formula & case & theory & work function Φ [eV] \\
\hline
β-Ni$_{4}$Mo & (101) surface plane, thickness t = 6.0 Å & BEEF-vdW & 4.97 \\